{"compound": "Ca3AsP2", "space_group": "P-62m, #189", "method": "r2SCAN+rVV10", "net magnetic moment [μB/atom]": 0.00}
{"compound": "L10 PtCr", "space_group": "P4/mmm, #123", "method": "r2SCAN+rVV10", "net magnetic moment [μB/atom]": 0.00}
{"compound": "Ta5W11", "space_group": "Pm", "method": "r2SCAN meta-GGA", "net magnetic moment [μB/atom]": 0.00}
{"compound": "Ag2MoCl6", "space_group": "R-3", "method": "r2SCAN+rVV10", "net magnetic moment [μB/atom]": 0.22}